Simulation summary

| crystal | space group | case | theory | remark | result |
|---|---|---|---|---|---|
| LaF₃(0001) | - | reaction La* + 3 F* + 3 Hacnac(g) → La vacancy + La(acnac)3(g) + 3 HF(g) (acnac = 4-iminopent-2-en-2-olate) at a top La atom (originally bonded to 9 F), periodic surface cell, 1.33 nm² in area | RPBE//r2SCAN+rVV10 | r2SCAN+rVV10 missed its lab check on which materials etch | net reaction energy per atom removed 4.24 eV |
| baddeleyite-type HfO₂ | - | C_O–Si_Hf, charge -1, spin 1/2, on the O site with 4 Hf at a mean 2.20 Å, about C1 symmetry, nucleus: Si with 3 O at 1.66 to 1.74 Å and 1 C at 1.85 Å, part of the defect, 1.85 Å from the atom with the most spin | DD-PBE0 on HSE06 geometries | this charge is never the stable one; the isotropic part lacks core polarization | ²⁹Si isotropic hyperfine coupling constant 46.4 MHz; anisotropic ²⁹Si hyperfine constant b (A∥ = a + 2b) -1.44 MHz |
| Li_i in amorphous TaB₂ | - | relaxation started from the biggest holes in the network, averaged over sites | r²SCAN | a learned potential made the glass | electrons lost by Li at the lowest-barrier hop's transition state (Bader analysis) 0.81 e; V_Bader(Li) at the lowest-barrier saddle point 2.5 Å3; local magnetic moment of Li at the transition state of the lowest-barrier jump 0 μ_B; nearest-neighbor distance of Li at the saddle point of the lowest-barrier hop 2.00 angstrom |
| gas-phase dissociative electron attachment e⁻ + FeCpEt(CO)2 → FeCp(CO)2⁻ + C2H5 | - | - | ωB97M-V//ωB97X-D3(BJ) | not checked against measurements; the double hybrid and the other functionals disagree | thermochemical threshold at 0 K 0.65 eV |
| MoP | P-6m2 | free-standing 1.13 nm thick (11-20) film, 7 atomic layers, with 5.6 F atoms/nm² adsorbed in an ordered layer on the top face, 300 K, current along [1-100] | PBEsol on rescaled r2SCAN geometries | not checked against measurements; functionals differ widely on its moments | conductance per unit width in the ballistic limit 3.10 G₀/nm; ballistic electrical conductance divided by cross-section area 0.214 ×10¹⁵ S/m²; ballistic conductance per area normalized to the bulk value 0.344; σ/σ_bulk (same constant τ) 0.0884 |
| Heusler Ni2HfAl | Fm-3m | - | r2SCAN + spin-orbit coupling + Boltzmann transport | the same calculation in r2SCAN missed its lab check | electron-phonon resistivity ρ_e-ph at T = 295 K 39.1 μΩ cm; electron-phonon resistivity ρ_e-ph at T = 373 K 49.4 μΩ cm |
| hydroxylated alpha-Al₂O₃ (0001) surface with 15.3 bridging OH groups per square nanometre | - | reaction O-H* + O-TiCl3* → (O)2TiCl2* + HCl (later ligand exchange; following O-H* + TiCl4 → O-TiCl3* + HCl; the grafted Ti is bonded to one O and two OH of the surface), slab model with a 1.37 nm² lateral cell | RPBE//r2SCAN+rVV10 | not checked against measurements | overall reaction energy to separated products, best site found 0.50 eV |
| clean Si(001)-2×1 | - | reaction C (second layer) + Si (top layer) → C (top layer) + Si (second layer) (direct exchange between the top two layers; the two bonded atoms swap places directly, with no adatom or vacancy to help), 2.36 nm² cell | transition-state theory on HSE06-D3(BJ)//r2SCAN+rVV10 | not checked against measurements; a bare dimer is flat rather than buckled in some state; a structure isn't fully relaxed; its electronic state is in doubt; the reference surface relaxed to a lower form; this method's largest rise lies between other states | log10 k (k in s⁻¹) at 400 °C -0.9; log10 k (k in s⁻¹) at 600 °C 2.4; log10 k (k in s⁻¹) at 800 °C 4.4; log10 k (k in s⁻¹) at 1000 °C 5.8 |